Calculated properties

| Compound | Space group | System | Theory | Remark | Result |
|---|---|---|---|---|---|
| clean (2 × 1) Si(001) surface | - | gain peak (mostly the antisymmetric Si-H stretch of SiH2 bonded to two Ge) in the infrared difference spectrum (after less before, reacting groups only, field normal to the surface, 20 cm-1 line width) of the step SiH2(g) → SiH2* (at neighbouring atoms of two dimers in one row (bare Ge and bare Ge)), simulation cell of 2.4 nm² | r²SCAN+rVV10 | the product may have lower forms | harmonic normal-mode frequency 2180 cm⁻¹ |
| NbAl$_{3}$ | I4/mmm | F hopping between interstitial positions | PBEsol on rescaled r²SCAN geometries | not checked against measurements; a lower path may have been missed; the barrier differs much at the rougher settings that chose the path | 3D migration energy barrier E$_{m}$ without zero-point correction 1.01 eV; migration energy E$_{m}$ for three-dimensional diffusion including r2SCAN ZPE 1.00 eV |
| (001)-oriented polar orthorhombic Hf$_{0.5}$Zr$_{0.5}$O$_{2}$ (space group Pca2_1) between short-circuited (110)-oriented molybdenum electrodes | - | 8 cation planes thick, ordered alloy, bcc Mo strained to fit the film, abrupt single-domain model, polarization counted from cubic fluorite, with 1/2 O added and 1/2 H added for each outermost cation at its top interface, polarized toward the top interface | LDA on r²SCAN+rVV10 geometries | not checked against measurements | normal component of the electric field within the film (negative if directed against the polarisation) -0.5 MV/cm |
| am-Ga$_{2}$O$_{3}$ | - | Ga atom (bonded to 5 O; 3.59 Å from the defect) at an O vacancy holding one H (charge -1; as H on metal; the missing O was bonded to 3 Ga; nearest metals Ga at 1.6 Å, Ga at 1.9 Å, Ga at 2.4 Å, Ga at 3.2 Å and Ga at 3.5 Å) | LAK on r²SCAN geometries | such values missed their lab check; a learned potential made the glass; metals trap two of the electrons, and in HSE06 such forms are almost never as stable as charge +1 | nuclear quadrupole coupling constant C_Q of ⁷¹Ga -28.8 MHz |
| gas-phase dissociative ionization e⁻ + HfF(NMe2) → HfF⁺ + NMe2 + 2 e⁻ | - | - | ωB97M-V//ωB97X-D3(BJ) | not checked against measurements; spin-contaminated | minimum energy thermochemically required for the reaction at 0 K 10.97 eV |
| clean W(110) | - | bis(ethylcyclopentadienyl)ruthenium adsorbed on a full inhibitor layer of butanal (bound by butanal → C4H7O* + ½ H2; 4.0 per nm²), less one molecule per cell,, supercell area of 1.48 nm² | rev-vdW-DF2//r²SCAN+rVV10 | not checked against measurements | adsorption energy of the intact molecule, negative when bound -0.82 eV |
| amorphous SiO$_{2}$ with 4.1 F/nm² | - | ligand transfer F* + Hhfac → hfac* + HF, which hands hfac to a top Si atom (originally bonded to 3 O and 1 F), cell area 1.45 nm² | transition-state theory on HSE06-D3(BJ)//r²SCAN+rVV10 | r2SCAN+rVV10 missed its lab check on barriers; a lower path may exist; one patch of a glass that a learned potential made | log10 of the gas-surface reaction rate per open site in s⁻¹ at 1 Torr and 150 °C, gas phase as the initial state -12.6; log10 of the gas-surface reaction rate per open site in s⁻¹ at 1 Torr and 250 °C, gas phase as the initial state -10.4; log10 of the gas-surface reaction rate per open site in s⁻¹ at 1 Torr and 350 °C, gas phase as the initial state -8.8; log10 k$_{ads}$→TS (s⁻¹) at 150 °C, adsorbed state as reactant -6.2; log10 k$_{ads}$→TS (s⁻¹) at 250 °C, adsorbed state as reactant -2.8; log10 k$_{ads}$→TS (s⁻¹) at 350 °C, adsorbed state as reactant -0.4 |
| beta-SiC | - | Zn substituting for C (Zn$_{C}$), +4 charge state, Zn relaxes to an interstitial-like position next to the vacated site, phonon scattering by free carriers not included | HSE06 (partly with r²SCAN force constants) + T-matrix and Boltzmann transport | the same calculation in r2SCAN missed its lab check on dopants that give free carriers; the defect's scattering is probably a little low; may not be converged in the phonon mesh; from a small supercell, whose images affect the defect strongly | defect concentration giving Δκ$_{L}$/κ$_{L}$,0 = −10% at 300 K 1.6e+18 per cm³; defect concentration giving Δκ$_{L}$/κ$_{L}$,0 = −50% at 300 K 3e+19 per cm³ |
| Si–H bond cleavage in Si(OH)$_{3}$-H by OH⁻ in aqueous solution | - | associative attack at 1 molar etchant, with 3 more water molecules included explicitly | DLPNO-CCSD(T)/CBS//B3LYP-D4 plus ωB97M-V/SMD solvation | this method missed its lab check | free energy of the pre-reaction complex with respect to the isolated reactants at 25 °C -7.4 kJ mol⁻¹; Gibbs free energy change at 25 °C from the separated reactants to transition state 1 (Si-O bond-forming step) 42.0 kJ mol⁻¹; Gibbs free energy of the first intermediate (adduct) relative to the separated reactants at 25 °C 10.5 kJ mol⁻¹; ΔG of TS2 vs. separated reactants (Si–H cleavage, 25 °C) 49.2 kJ mol⁻¹; relative Gibbs energy ΔG of INT2 (bond cleaved, incoming group bound to the central atom, 25 °C, separated reactants as zero) 12.8 kJ mol⁻¹; G(TS3, H transfer) − G(isolated reactants) at 25 °C 14.1 kJ mol⁻¹ |
| S at a Σ = 5 (001) twist boundary in fcc Cu | - | 0.64 nm² per solute atom | DFT (r2SCAN) | not checked against measurements | surface segregation energy from a substitutional site in bulk Cu, solute at its most stable site on either fracture surface (negative if bound) -2.83 eV |
| H-covered 2×2 InP(001) surface | - | reaction InCH3(g) + H* → InH(CH3)* (insertion in a surface bond) at a surface P atom, 1 H/dimer, cell area 1.39 nm² | r²SCAN+rVV10 | - | In-P bond length of the newly formed bond in the product 2.66 Å; In-H bond length of the newly formed bond in the product 1.71 Å |
| BPSG dielectric containing three boron and two phosphorus atoms per 14 silicon atoms (represented by Si$_{28}$B$_{6}$P$_{4}$O$_{75}$) | - | reaction Si-O + NH3 → Si-NH2 + H-O of one molecule with one Si-O bond, one bond selected for low product energy, r = 1.65 Å, CN(attacked Si) = 4 O, CN(leaving O) = 1 P + 1 Si, angle at the leaving atom 137° | r²SCAN on r²SCAN+rVV10 geometries | not checked against measurements; the glass is a bond-switching model | pre-reactive complex energy relative to the separated reactants (free molecule and empty glass) -0.06 eV |
| TiN(111), with a full layer of O in the places of the next N, and H on one O in three | - | reaction OH* + Hacac → acac* + H2O (Hacac = acetylacetone (enol)), 0.93 nm² cell, gas at 10 Pa | transition-state theory on optB88-vdW//r²SCAN+rVV10 | not checked against measurements | k$_{B}$ T² d ln k$_{des}$/dT for the gaseous product at 250 °C 0.72 eV; common logarithm of k$_{des}$ in s⁻¹ for the volatile product at 250 °C 8.9 |
| short-circuited ZrB$_{2}$(0001)/ZrO$_{2}$(001)/ZrB$_{2}$(0001) capacitor with a polar Pca2_1 film and B-terminated electrodes | - | t$_{FE}$ = 8 cation layers, ZrB$_{2}$ (AlB$_{2}$ type) strained to the FE, abrupt interfaces, single domain, P referenced to Fm-3m fluorite | HSE06 band edges on the r²SCAN+rVV10 line-up | this method missed its lab check | φ$_{Bn}$ at the interface where P points from the electrode into the film 2.11 eV; n-type Schottky barrier with polarisation pointing towards the interface 2.25 eV; depth of the valence-band maximum below the electrode Fermi level (P away from the interface) 3.49 eV; Schottky barrier for holes Φ$_{Bp}$ (P toward the contact) 3.35 eV |
| CH$_{3}$⁻ + Br dissociation channel of gas-phase CH$_{3}$Br⁻ (a loose complex of fragments) | - | - | ωB97M-V//ωB97X-D3(BJ) | not checked against measurements | ΔE of dissociation at 0 K 3.31 eV |
| amorphous In-Ga-Zn oxide (In:Ga:Zn = 3:1:1) | - | Ga atom (bonded to 4 O; to 5 O without the defect; 3.67 Å from the defect) at interstitial H (charge +1; as a hydroxyl; nearest metals In at 2.5 Å, In at 2.8 Å, In at 2.9 Å, In at 3.1 Å and In at 3.1 Å) | DFT (r2SCAN) | not checked against measurements; a learned potential made the glass; without the cell's charged background, about 0.2 eV higher per unit of positive charge; with the core hole its sign may differ | initial-state Ga 1s core-level shift (CLS) from the mean Ga binding energy in the defect-free film 0.12 eV; defect-induced initial-state shift in the Ga 1s binding energy of the same atom 0.35 eV |
| ZnInGaO4 | R3m | Mg on Ga's site, ordered model, charge -1, no free-carrier scattering, 1e20 defects/cm³, averaged over directions | PBEsol (partly with r²SCAN force constants) + T-matrix and Boltzmann transport | the same calculation in r2SCAN missed its lab check on dopants that give free carriers; the real, disordered material conducts heat much less well | lattice thermal conductivity at 300 K with defect scattering from the mass difference only 22.7 W m⁻¹ K⁻¹ |
| monoclinic HfO$_{2}$ | - | As substituting for O (As$_{O}$), O site with 4 Hf ligands, mean bond length 2.20 Å, net spin moment 0 μB when the charge is +3 and 1 μB when it is +2, metastable geometry at charge +2 | r²SCAN + one-dimensional multiphonon theory with HSE06 coupling | it has rearranged away from the named sites; one charge is never the lowest (negative U); the host also self-traps holes; the repulsion is overstated; such values missed their lab check badly, and real capture can be far faster | σ$_{p}$ (direct multiphonon, 300 K, q = +2) 4e-24 cm² |
| cleavage of the Al–N(CH$_{3}$)$_{2}$ bond in adsorbed Al(N(CH$_{3}$)$_{2}$)F$_{2}$, yielding AlF$_{2}$* + N(CH$_{3}$)$_{2}$*, on Al/Ni-terminated NiAl(110) | - | - | rev-vdW-DF2 | this method puts whole depositions too far uphill | energy of reaction with all species adsorbed separately 0.83 eV |
| amorphous In-Ga-Zn oxide (In:Ga:Zn = 3:1:2) | - | O atom (bonded to 1 In and 3 Zn; 3.33 Å from the defect) at interstitial H (charge +1; as a hydroxyl; nearest metals Zn at 2.2 Å, Ga at 2.5 Å, Ga at 2.8 Å, Zn at 2.8 Å and In at 3.0 Å) | DFT (r2SCAN) | not checked against measurements; a learned potential made the glass; without the cell's charged background, about 0.2 eV higher per unit of positive charge; with the core hole its sign may differ | initial-state O 1s core-level shift (CLS) from the mean O binding energy in the defect-free film 0.32 eV; defect-induced initial-state shift in the O 1s binding energy of the same atom 0.15 eV |
| amorphous In-Ga-Zn oxide (In:Ga:Zn = 2:1:3) | - | O atom (bonded to 2 In and 1 Zn; 2.36 Å from the defect) at interstitial H (charge +1; as a hydroxyl; nearest metals In at 2.3 Å, Zn at 2.5 Å, In at 2.6 Å, Zn at 3.0 Å and In at 3.1 Å) | HSE06 on r²SCAN geometries | such values missed their lab check; a learned potential made the glass | oxygen-17 quadrupolar coupling C_Q 4.87 MHz |
| aqueous equilibrium [Fe(C2H7NO)(H2O)5]³⁺ ⇌ [Fe(C2H6NO)(H2O)4]²⁺ + H2O + H⁺ | - | ligand, in any protonation state: ethanolamine | LC-ωPBE-D3(BJ)/SMD//B3LYP-D4 with no outer waters and a literature proton hydration energy | the same calculation in ωB97M-V/SMD missed its lab check; the method's mean absolute error on like measurements is 4.1 log units | negative base-10 logarithm of the acid dissociation constant at 25 °C -1.6 |
| amorphous TiO$_{2}$ surface with an OH density of 4.1 nm⁻² | - | reaction C4H9S* + H2O → BuSH + OH* at a full inhibitor layer of butanethiol (bound by BuSH + OH* → C4H9S* + H2O; 2.7 per nm²), supercell area of 1.46 nm² | r²SCAN+rVV10 | one patch of a glass that a learned potential made | Bader atomic charge of the Ti atom taking part in the reaction, at the transition state 2.28 e; Bader atomic charge of the S atom taking part in the reaction, at the transition state -0.43 e; Bader atomic charge of the O atom taking part in the reaction, at the transition state -1.18 e; Bader atomic charge of the H atom taking part in the reaction, at the transition state 0.41 e |
| monoclinic (P21/c) ZrO2 with La on 3.12% of the cation sites and Nb on 3.12% of the cation sites | - | stress-free, one quasi-random Zr30LaNbO64 cell | r²SCAN+rVV10 | - | ε$_{r}$^S (static, mean) 20.7; minimum principal static dielectric constant (clamped, constant strain) 16.7; intermediate principal value of the clamped static dielectric tensor 21.9; maximum principal static dielectric constant, strain-clamped 23.6 |